Computed values

Within r2SCAN, Sr3V2O8 in C2/m (on the lattice of Ca3V2O8) is found to have an electron effective mass of 2.08 m_e.